Computed values

perovskite SrHfO3 with 1 In for Hf and 1 interstitial H in 8 formula units, lowest arrangement found, stress-free, space group P1, pseudocubic axes a ≤ b ≤ c
functional: DFT-LDA
remark: the same calculation in r2SCAN+rVV10 missed its lab check
soft-mode frequency along a: 236 cm-1
soft-mode frequency along b: 206 cm-1
soft-mode frequency along c: 190 cm-1
soft-mode share of the ionic permittivity along a: 0.12
soft-mode share of the ionic permittivity along b: 0.12
soft-mode share of the ionic permittivity along c: 0.27

near-interface Zr_Al in an a-ZrO2/a-Al2O3 stack, 5.0 Å from interface 1 in a-Al2O3, coordinated by 5 O
functional: HISS
remark: one site in one model; shallow levels aren't counted
stable charge across the gap of amorphous ZrO2: 1 e

Al vacancy near the interface of SiO2 on polar Al0.25Ga0.75N surfaces, 3.9 Å deep in Al0.25Ga0.75N from interface 2, the N-polar (000-1) face of Al0.25Ga0.75N in contact with SiO2, 4-fold N coordinated
functional: HSE
remark: one site in one model; this method missed its lab check
isotropic N-14 hyperfine coupling of the atom with the most spin (charge state 0): 12.0 MHz

clean Ru(0001) surface, surface Ru atom (bonded to 9 Ru, and to C of the adsorbate; 0.1 Å above the adsorbate-free surface's top heavy atom) beside intact adsorbed 2,2,6,6-tetramethyl-3,5-heptanedione (enol), θ = 0.63 nm⁻²
functional: r2SCAN+rVV10
shortest bond length Ru-Ru: 2.62 Å
longest bond length Ru-Ru: 2.78 Å
bond length Ru-C (to the adsorbate): 2.26 Å

missing Ga atom near the Al2O3/Ga-terminated GaAs(001) interface, 0.1 Å into the GaAs from interface 1, the upper cation-terminated (001) face of GaAs against Al2O3, at a site bonded to 2 As + 3 O, Fermi level at the VBM of GaAs, against α-Ga
functional: HSE
remark: one site in one model; includes a wider rearrangement of the stack; the defect moves or rebonds away from this site; not converged with the cell's size; a hybrid's energy for a metal is a doubtful reference; not checked against measurements
formation energy (charge +1): 2.59 eV

CH2 adsorbed on Ir(111) with a precoverage of 2.9 CH2CHCH2 nm⁻², 1.03 nm² of surface per periodic cell
functional: rev-vdW-DF2
net Bader charge on the adsorbate: -0.27 e
work function change on adsorption: 0.01 eV
highest harmonic wavenumber of the adsorbate: 2945 cm-1

pristine m-ZrO2(001), ordered monolayer of the amine C6H7N (R-NH2 → RNH2*, R = phenyl), surface density 2.48 molecules per nm², 2 in each cell
functional: optB88-vdW on rev-vdW-DF2 geometries
remark: this kind of calculation missed its lab check; such changes were mostly too negative; the surface may rebuild to a lower form; includes a rearrangement of the surface
change in work function on coating (the step in the vacuum level, with no band bending): -1.30 eV

amorphous InGaZnO4 (cooled at 3 K/ps), O atom (neighbours Ga at 1.77 Å (which has 4 O), In at 2.01 Å (5 O)), defect-free, quenched sample 7, 1 eV broadening, energy scale calibrated to ZnO's measured peak
functional: r2SCAN with half a core hole
remark: not checked against measurements; a learned potential made the glass
peak cross-section of the O K-edge absorption (1st of 2 peaks): 0.97 Mb
peak cross-section of the O K-edge absorption (2nd of 2 peaks): 0.78 Mb

gaseous SnF(dmamp), name: (1-dimethylamino-2-methyl-2-propoxo)fluorotin
functional: binary-encounter-Bethe (BEB) theory on G0W0 levels//ωB97X-D3(BJ)
remark: not checked against measurements
total electron-impact ionization cross section at 70 eV: 26.0 Å²
total electron-impact ionization cross section at 100 eV: 25.5 Å²
total electron-impact ionization cross section at 200 eV: 20.6 Å²
total electron-impact ionization cross section at 500 eV: 12.2 Å²
total electron-impact ionization cross section at 1000 eV: 7.43 Å²

gas-phase reaction MoCl5 + Si(OH)(OSiH3)3 → Mo(OH)Cl4 + SiCl(OSiH3)3, second reactant: a molecular model of a lone silanol; surface modeled: silica
functional: ωB97M-V//ωB97X-D3(BJ)
remark: not checked against measurements
Gibbs energy of reaction at 100 °C and 1 bar: -0.5 kJ/mol
Gibbs energy of reaction at 200 °C and 1 bar: -0.4 kJ/mol
Gibbs energy of reaction at 300 °C and 1 bar: -0.2 kJ/mol
Gibbs energy of reaction at 400 °C and 1 bar: 0.0 kJ/mol

Ge–Si bond cleavage in GeH2(SiH3)-SiH3 (a cluster model of SiGe) by F⁻ in aqueous solution, cluster-continuum, 1 added explicit waters, etchant at 1 M, direct pathway without adduct intermediate
functional: ωB97M-V/SMD//B3LYP-D4
remark: this method missed its lab check; with so few waters the barrier may be far off; ωB97M-V's barriers for Ge and SiGe are far above those from measured etch rates
Gibbs energy barrier at 25 °C (largest rise from the reactants or any minimum reached first): 134.0 kJ/mol
log10 of the Eyring rate per bond in s⁻¹ (25 °C, 1 mol/L of etchant): -10.7
log10 of the second-order Eyring rate constant per bond in L mol⁻¹ s⁻¹ (25 °C, dilute limit): -10.7

amorphous solid Ti54Si36O10, structure obtained by quenching the liquid
functional: GGA-PBEsol
remark: a learned potential made the glass
shortest distance from O to the nearest O: 2.39 Å
shortest distance from O to the nearest Si: 2.64 Å
shortest distance from O to the nearest Ti: 1.89 Å
shortest distance from Si to the nearest Si: 2.30 Å
shortest distance from Si to the nearest Ti: 2.34 Å
shortest distance from Ti to the nearest Ti: 2.52 Å